adlayer of CoCp on Co(0001), lateral cell area: 1.33 nm² / r2SCAN+rVV10//rev-vdW-DF2 (remark: not checked against measurements; its magnetic state may differ from rev-vdW-DF2's) / mean energy of formation per adsorbate from Co(s), CH4(g) and H2(g) at 0.8 per nm²: 5.83 eV / mean energy of formation per adsorbate from Co(s), CH4(g) and H2(g) at 1.5 per nm²: 5.72 eV / mean energy of formation per adsorbate from Co(s), CH4(g) and H2(g) at 2.3 per nm²: 5.79 eV / mean energy of formation per adsorbate from Co(s), CH4(g) and H2(g) at 3.0 per nm²: 5.79 eV / mean energy of formation per adsorbate from Co(s), CH4(g) and H2(g) at 4.5 per nm²: 6.35 eV / mean energy of formation per adsorbate from Co(s), CH4(g) and H2(g) at 5.3 per nm²: 6.63 eV
amorphous Ta2O5 surface bearing 4.7 OH groups per nm², reaction [C6H6N]* + Ru(tmm)(CO)3 → [C6H6N]Ru(tmm)(CO)2* + CO (Ru(tmm)(CO)3 = tricarbonyl(trimethylenemethane)ruthenium) at a full inhibitor layer of aniline (bound by aniline + OH* → C6H6N* + H2O; 3.9 per nm²), less one molecule per cell,, slab cell with a surface area of 1.27 nm² / optB88-vdW//r2SCAN+rVV10 (remark: not checked against measurements; from a constrained structure, not a true saddle; one patch of a glass that a learned potential made; the slab has a lower form) / TS energy relative to separated reactants: 1.57 eV / ΔE‡ (from the adsorbed state): 2.35 eV
hydroxylated monoclinic HfO2(-111), with 2.3 terminal OH and 2.3 bridging OH per nm², band of the antisymmetric C-H stretch of CH3 bonded to N (the higher in wavenumber of 2 such; 2 modes per cell) at the reacting site after the step O-H* + SiMe2(NMe2)2 → O-SiMe2(NMe2)* + HNMe2, 1.3 nm² cell / rev-vdW-DF2 (remark: not checked against measurements; the product may have lower forms) / infrared intensity per cell for polarization perpendicular to the surface: 0.4 km/mol
3C-SiC (F-43m), Ni on Si's site, net spin 1 μB at charge +1 and 2 μB at charge 0 / DFT-HSE06 (remark: such values missed their lab check) / energy released on relaxing charge state +1 from the equilibrium geometry of charge state 0 to its own: 0.27 eV / Huang–Rhys factor S for relaxation in charge state +1 from the geometry of charge state 0: 4.3 / effective phonon energy at charge +1, +1/0 configuration coordinate: 51 meV / energy released on relaxing charge state 0 from the equilibrium geometry of charge state +1 to its own: 0.29 eV / Huang–Rhys factor S for relaxation in charge state 0 from the geometry of charge state +1: 4.5 / effective phonon energy at charge 0, +1/0 configuration coordinate: 55 meV
reaction of Rh(CH2CHCH2)3 with HCOOH to form Rh(CH2CHCH2)2(HCOO) and CH3CHCH2 in the gas phase / PBE0-D3(BJ)//ωB97X-D3(BJ) (remark: the same calculation in ωB97M-V missed its lab check on transition metals' reaction enthalpies) / molar reaction enthalpy ΔrH at T = 298 K: -33.1 kJ/mol
oxygen-vacancy–selenium complex near the interface of an amorphous Al2O3 film on amorphous InGaZnO4, at a depth of 0.6 Å in amorphous Al2O3 from interface 1 / DFT-HSE06 (remark: one site in one model; the passivant doesn't stay bonded at the defect; includes a wider rearrangement of the stack; its depth differs with its charge; this method missed its lab check) / (+4/+2) charge transition level above the a-InGaZnO4 VBM: 1.66 eV
bare Ru(0001), (cyclopentadienyl)tris(dimethylamido)hafnium adsorbed on a full inhibitor layer of butylphosphonic acid (bound by BuPO3H2 → PC4H10O3* + ½ H2; 5.7 per nm²), less one molecule per cell,, 1.57 nm² cell, gas at 10 Pa / transition-state theory on r2SCAN+rVV10 (remark: not checked against measurements; the reference layer relaxed to a lower form; with estimated vibrations) / log10 θeq of the intact molecule at 250 °C, neglecting reactions: -10.0
trigonal Nb2N (P-31m), W in solid solution, chemical potentials bounded by the elemental phases or spontaneous vacancy formation, competing compounds not considered / optB86b-vdW on r2SCAN geometries (remark: not checked against measurements; a lower, disordered structure isn't counted; this route is in doubt) / Q_int (equilibrium, Nb-rich, from the most stable site): 7.34 eV / Q_int (equilibrium, N-rich, from the most stable site): 8.92 eV
polar orthorhombic (Pca21) Hf0.5Zr0.5O2 with Al on 3.12% of the cation sites, Y on 3.12% of the cation sites and compensating vacancies on 1.56% of the O sites, stress-free, one quasi-random Hf15Zr15AlYO63 cell / DFT-HSE06 (remark: not checked against measurements) / isotropic aggregate bulk modulus, (KV + KR)/2: 198 GPa / shear modulus (Voigt–Reuss–Hill average): 100 GPa
gaseous GaF3(SMe2), name: (dimethyl sulfide)trifluorogallium / PBE0-D3(BJ)//ωB97X-D3(BJ) (remark: not checked against measurements) / IE_v: 10.87 eV / first adiabatic ionization energy (cation fragmented but still loosely held together): 9.48 eV / adiabatic electron affinity (AEA) with the anion as a loose complex of fragments: 1.09 eV / vertical electron detachment energy of the weakly bound anionic fragment complex: 4.73 eV
single Ag atom on freestanding pristine monolayer 1H-WS2 / r2SCAN+rVV10 (remark: this method missed its lab check) / binding strength at the deepest site, measured from the isolated atom (positive if bound): 0.70 eV / ETS (through-sheet penetration, free atom = 0): 6.59 eV / E_f at the lowest-energy site (μ_Ag = bulk Ag): 2.46 eV / E_f of the penetration transition state (μ_Ag = bulk Ag): 9.76 eV
OH/H-terminated AlN(10-10) (one OH on each top-layer Al, one H on each top-layer N), Cl atom (in Cl3Si; bonded to Si; one of 3 alike) of reacted SiCl4 (split into Cl3Si (on O) and Cl (with no bond to the surface)), coverage = 1.08/nm2 / PBEsol ΔSCF on r2SCAN+rVV10 geometries (remark: not checked against measurements; the surface is metastable, as it has a lower form; other products may be lower) / Cl 2p3/2 XPS chemical shift referenced to the Cl atom bonded to Si in the free SiCl4 molecule: -2.23 eV